Computed values

crystal & case & theory & remark & ΔE$_B$(O 1s, initial state) with respect to the pristine-film O average [eV] & initial-state O 1s core-level shift (CLS) from the same atom's binding energy in the pristine structure [eV] \\
\hline
amorphous InGaO_x (In/Ga = 1/2) & O atom (bonded to 2 In and 1 Ga; 2.71 Å from the defect) at an O vacancy holding one H (charge -1; as H on metal; the missing O was bonded to 3 In and 1 Ga; nearest metals Ga at 1.8 Å, In at 2.2 Å, In at 2.4 Å, In at 2.7 Å and Ga at 2.8 Å) & r2SCAN meta-GGA & not checked against measurements; a learned potential made the glass; metals trap two of the electrons, and in HSE06 such forms are almost never as stable as charge +1; includes a lasting rearrangement of the glass; without the cell's charged background, about 0.2 eV higher per unit of positive charge; with the core hole its sign may differ & -0.18 & -0.05 \\
amorphous GaZnO_x (Ga/Zn = 2/1) & O atom (bonded to 3 Zn; 3.77 Å from the defect) at interstitial H (charge -1; as H on metal; nearest metals Zn at 1.6 Å, Ga at 1.8 Å, Ga at 2.9 Å, Zn at 3.1 Å and Zn at 3.2 Å) & r2SCAN meta-GGA & not checked against measurements; a learned potential made the glass; usually not the lowest form at this charge; without the cell's charged background, about 0.2 eV higher per unit of positive charge; with the core hole its sign may differ & -1.12 & -0.03 \\
amorphous In-Ga oxide (In:Ga = 1:5) & O atom (bonded to 1 In and 3 Ga; to 1 In and 2 Ga without the defect; 3.89 Å from the defect) at an O vacancy (charge +2; the missing O was bonded to 3 Ga; nearest metals Ga at 2.1 Å, Ga at 2.3 Å, Ga at 2.7 Å, Ga at 2.7 Å and Ga at 3.8 Å) & r2SCAN meta-GGA & not checked against measurements; a learned potential made the glass; without the cell's charged background, about 0.2 eV higher per unit of positive charge; with the core hole its sign may differ & 0.16 & 0.21 \\
amorphous In-Ga-Zn oxide (In:Ga:Zn = 3:2:1) & O atom (bonded to 2 In and 1 Ga; 2.85 Å from the defect) at an O vacancy holding one H (charge +1; as H on metal; the missing O was bonded to 1 In, 1 Ga and 2 Zn; nearest metals Ga at 1.9 Å, Zn at 2.3 Å, In at 2.5 Å, Zn at 2.6 Å and Ga at 3.2 Å) & r2SCAN meta-GGA & not checked against measurements; a learned potential made the glass; includes a lasting rearrangement of the glass; without the cell's charged background, about 0.2 eV higher per unit of positive charge; with the core hole its sign may differ & -0.28 & 0.20 \\
amorphous InZnO_x (In/Zn = 5/1) & O atom (bonded to 3 In; 2.85 Å from the defect) at an O vacancy holding one H (charge +1; as H on metal; the missing O was bonded to 4 In; nearest metals In at 2.0 Å, In at 2.3 Å, In at 2.5 Å, In at 2.9 Å and Zn at 3.4 Å) & r2SCAN meta-GGA & not checked against measurements; a learned potential made the glass; without the cell's charged background, about 0.2 eV higher per unit of positive charge; with the core hole its sign may differ & -0.30 & 0.05 \\
amorphous GaZnO_x (Ga/Zn = 1/1) & O atom (bonded to 1 Ga and 2 Zn; 3.71 Å from the defect) at interstitial H (charge -1; as H on metal; nearest metals Zn at 1.7 Å, Zn at 1.7 Å, Zn at 3.2 Å, Ga at 3.3 Å and Ga at 3.3 Å) & r2SCAN meta-GGA & not checked against measurements; a learned potential made the glass; usually not the lowest form at this charge; without the cell's charged background, about 0.2 eV higher per unit of positive charge; with the core hole its sign may differ & -0.60 & -0.18 \\